Computed values

Crystal, Space group, Case, Theory, Remark, Result
Ga2Al4AsSb5, P3m1, "lead at the aluminum position (site 2 of 4), on 1 of 16 sublattice sites", DFT (r2SCAN), "doubtful: the moment doesn't fit the electron count, so bands are partly filled on this k-mesh", calculated E_LUMO − E_HOMO 0.000 eV
Rb2NaScBr6, I4/m, -, DD-RSH-CAM, -, calculated largest gap near E_F 6.689 eV; calculated E_LUMO − E_HOMO 6.689 eV
ZrS3, P21/m, "sheet, 1 layer", DFT (LDA), -, E_vac − E_CBM 5.13 eV
Sr2Au3CuGa4, C222, "neutral interstitial nitrogen, periodic cell with 30 atoms", AM05, -, density of states within about 0.4 eV of the Fermi energy 0.396 states/eV per atom
Ga2SSe2, I4_1md, "neutral sulfur self-interstitial, periodic cell with 50 atoms", DFT (r2SCAN), -, maximum displacement of a host atom from its unrelaxed position 1.016 Å
AuAg2Sn, I-4m2, -, MACE-MPA-0 (machine-learned potential), -, ΔE_f -0.06 eV/atom
Au3Sn2Sb2, C2/m, "silver at the gold position (7-fold site), on 1 of 12 sublattice sites", PET-OMAD-S (machine-learned potential), -, energy of substitution 0.43 eV
YHBrI, P-3m1, -, r2SCAN+rVV10, -, calculated E_g^dir 3.695 eV